{"formula": "SrAs3", "sg": "C2/m", "xc": "PET-MAD-S 1.6 (machine-learned potential)", "lowest q = 0 optical phonon frequency ν_opt (minus sign if imaginary) [cm^-1]": 52.51}
{"formula": "MnRh2Al3", "sg": "#123", "case": "(001) biaxial strain, ε = +0.75%", "xc": "DFT-HSE06", "lowest q = 0 optical phonon frequency ν_opt (minus sign if imaginary) [cm^-1]": 109.1}
{"formula": "ordered Ge0.25Si0.75", "sg": "#10", "case": "(010) biaxial strain, ε = -1%", "xc": "DFT-PBEsol", "lowest q = 0 optical phonon frequency ν_opt (minus sign if imaginary) [cm^-1]": 68.56}
{"formula": "β-PbO2", "sg": "P42/mnm", "case": "-2.4% biaxial strain in the (100) plane", "xc": "DFT-PBEsol", "lowest q = 0 optical phonon frequency ν_opt (minus sign if imaginary) [cm^-1]": 85.02}
{"formula": "Nb4B2SnS", "sg": "#187", "xc": "DFT-PBEsol", "lowest q = 0 optical phonon frequency ν_opt (minus sign if imaginary) [cm^-1]": 91.78}
{"formula": "Hg2Cd4S3Se3", "sg": "#156", "xc": "DFT-PBEsol", "lowest q = 0 optical phonon frequency ν_opt (minus sign if imaginary) [cm^-1]": 18.55}
{"formula": "TiAuZnGa", "sg": "#47", "xc": "DFT-HSE06", "lowest q = 0 optical phonon frequency ν_opt (minus sign if imaginary) [cm^-1]": 91.85}
{"formula": "ordered Sn0.5Ge0.5O2", "sg": "#47", "xc": "DFT-PBEsol", "lowest q = 0 optical phonon frequency ν_opt (minus sign if imaginary) [cm^-1]": 87.84}
{"formula": "Zn4CdS5", "sg": "I-4m2", "xc": "PET-OMAD-S (machine-learned potential)", "lowest q = 0 optical phonon frequency ν_opt (minus sign if imaginary) [cm^-1]": 51.50, "directionally averaged lattice thermal conductivity κL at room temperature [W/(m K)]": 15.08, "300 K lattice thermal conductivity (LTC) transverse to the c axis [W/(m K)]": 17.26, "κl,avg (300 K, no isotope scattering) [W/(m K)]": 16.12}
{"formula": "Na2PbCl6", "sg": "#164", "xc": "PET-OMat-S (machine-learned potential)", "lowest q = 0 optical phonon frequency ν_opt (minus sign if imaginary) [cm^-1]": -62.88}
{"formula": "L12 HfPt3", "sg": "#221", "xc": "DFT-PBEsol", "lowest q = 0 optical phonon frequency ν_opt (minus sign if imaginary) [cm^-1]": 117.8}
{"formula": "MgBeZn2S4", "sg": "R3m", "xc": "PET-OMAD-S (machine-learned potential)", "lowest q = 0 optical phonon frequency ν_opt (minus sign if imaginary) [cm^-1]": 57.62}